DFT results

| crystal | space group | case | theory | remark | result | measured |
|---|---|---|---|---|---|---|
| ZnCuF5 | P21/c | - | DFT (r2SCAN) | - | maximum on-site magnetic moment 1.17 Bohr magnetons; saturation magnetic polarisation J_s 0.00 T; energy of the lowest non-ferromagnetic order relative to the ferromagnetic state -74 meV per magnetic atom | - |
| As2O3 | P21 | interstitial Zn | r²SCAN+rVV10, against HSE06's band edges | - | depth of the donor charge transition level from the CBM 2.70 eV; trap depth of the deepest defect level, relative to the nearest band edge 1.60 eV | - |
| CeBaO3(100) surface | Pm-3m | - | r²SCAN+rVV10 | - | surface energy γ 0.9 J/m^2 | - |
| GaNiHf(0001) surface | P-62m | - | RPA, on RPBE's structures | - | RPA adsorption energy of H -0.76 eV; adsorption energy of CO in the random phase approximation -2.83 eV; atomic hydrogen adsorption energy minus CO adsorption energy within the random-phase approximation (RPA) 2.07 eV | - |
| Ni3YSi2(11-3) surface | C2/m | - | RPBE | on (11−3), next to Ni, Si and Y | DFT-RPBE N2 dissociation barrier relative to the adsorbed molecule 1.69 eV; dissociative adsorption barrier of gas-phase N2 (RPBE) 1.44 eV; RPBE energy of N2 fragments coadsorbed on neighboring sites 0.21 eV; RPBE transition-state energy for N2 dissociation 1.437 eV | - |
| GaZn2LiS4 | I-42m | - | r²SCAN+rVV10 | - | hydrogenic donor binding energy 60.8 meV; hydrogenic donor radius 15.1 Å; ε_static (point-charge screening) 7.8 | - |
| Sn2Sc4N(100) surface | I4/mmm | - | DFT (r2SCAN) | on (100), next to Sc | CH4 dissociation barrier starting from the gas-phase molecule at the r2SCAN level 0.738 eV; ΔE‡_diss(CH4*, r²SCAN) 0.98 eV; r2SCAN transition-state energy for CH4 dissociation 0.74 eV; E_ads(dissociated CH4, adjacent fragments, r2SCAN) -0.60 eV | - |
| Bi2AgY | P4/nmm | - | DFT (r2SCAN) | - | formation energy per atom -0.5 eV atom⁻¹ | - |
| NbTiAs(210) surface | Pnma | - | DFT (r2SCAN) | on (210), next to Nb | ΔE‡_diss(CH4*, r²SCAN) 0.46 eV; CH4 dissociation barrier starting from the gas-phase molecule at the r2SCAN level 0.30 eV; r2SCAN transition-state energy for CH4 dissociation 0.30 eV | - |
| BaInAlTe4 | P4/nbm | - | G0W0 with the Wannier-Mott model (from r²SCAN) | estimated for the indirect exciton, with the direct one at 2.26 eV, and with the binding by the Wannier-Mott model | computed G0W0+BSE optical gap 2.11 eV | - |
| SbSe | P-3m1 | - | hybrid DFT (HSE06) | - | computed energy gap 0.0 eV | - |
| BiLaBa2O6(11-1) surface | C2/m | - | r²SCAN+rVV10 | - | surface energy γ 1.1 J/m^2 | - |
| LiEu3O4 | Pnma | - | DFT (r2SCAN) | - | total magnetic moment per atom 2.5 μB/atom | - |
| SnTi2 | I4/mcm | - | DFT (r2SCAN) | - | bulk elastic modulus 100 GPa | - |
| Zr6C5 | C2/m | - | DFT (r2SCAN) | - | average volume per atom 14 A^3/atom | - |
| In2Cd5Te8 | I-4m2 | - | hybrid DFT (HSE06) | - | computed energy gap 1.5 eV | - |
| Na2KBN2 | I4/mmm | - | DFT (r2SCAN) | - | average volume per atom 15 A^3/atom | - |
| Al2Mn | Immm | double counting: fixed, kelvin: 600 | r²SCAN+DMFT at 600 K with a fixed double counting | - | magnetic-ion character at the poorer band edge in DMFT, set to 0 if gapless or if a wide band determines the gap 0.00 % | - |
| Tl2Se | P-3m1 | - | rev-vdW-DF2 | - | mass density 8.26 g cm⁻³; signed distance to the hull of all other phases (positive above) 8 meV atom⁻¹; N(E_F) 0.04 per eV per atom | Tl2Se (tetragonal, P4/n): density 9.05 g/cm³ |
| ordered CaSn0.9375Si0.0625O3 | P-1 | - | r²SCANh | - | total magnetic moment per atom 0.0 μB/atom | - |
| Bi3SbSe6 | P21/m | neutral Se monovacancy, μ_Se at the Se-rich limit | r²SCAN+rVV10 | - | ΔE_f 1.6 eV | - |
| CdSiN2(100) surface | Pna21 | - | DFT (r2SCAN) | - | semi-local DFT electron affinity (EA) 3.53 eV; semilocal ionization energy 5.51 eV | - |
| CsMo3Se3 | P63/m | - | DFT (r2SCAN) | - | average volume per atom 26 A^3/atom | - |
| NiRb2As2 | Cmcm | - | r²SCANh | - | formation energy per atom -0.6 eV atom⁻¹ | - |